Calculated properties

Co on a lattice site (Co_{C}) in cubic diamond (C) (charge -2, spin 3/2, about Td symmetry, nucleus: C with 4 C at 1.52 to 1.55 Å, 3.92 Å from the atom with the most spin, mean of 12 alike) was studied in PBEsol on HSE06 geometries, where its isotropic ¹³C hyperfine coupling constant equals 10.7 MHz, its ¹³C anisotropic hyperfine parameter b (A∥ = a + 2b) equals 0.87 MHz and its site spin magnetisation (Voronoi-cell integration) equals 0.021 electrons. P on C's site next to vanadium (V, which isn't a vacancy) on Si's site in 4H-SiC (space group P63mc) (4H polytype, charge 0, spin 1, on the quasi-cubic site of C and the quasi-cubic site of Si, about C3v symmetry, nucleus: C with 4 Si at 1.87 to 1.89 Å, 4.03 Å from the atom with the most spin, mean of 6 alike) was studied in r2SCAN on HSE06 geometries (remark: in a test radical the isotropic part was over 25% off the all-electron value), where its isotropic ¹³C hyperfine coupling constant equals 4.29 MHz and its ¹³C anisotropic hyperfine parameter b (A∥ = a + 2b) equals 0.51 MHz.